Calculated properties

When the (000-1) face of 4H-SiC with one H on each top C atom, after adsorbing 2.0 O atoms per nm² (A = 0.98 nm² per surface cell) is calculated with RPBE//r²SCAN+rVV10 (remark: a rebuilt layer, which a real surface needn't reach; on the hexagonally stacked one of this polytype's two terraces; r2SCAN+rVV10 missed its lab check on level shifts), the surface-modification-induced change in vacuum level relative to the electrostatic potential at the slab center is 0.52 eV. We ran HSE06//r²SCAN+rVV10 on initially bare GaN(10-10), after adsorbing 6.1 H per nm² (0.99 nm² cell) and found that its surface-modification-induced change in vacuum level relative to the electrostatic potential at the slab center is 0.00 eV.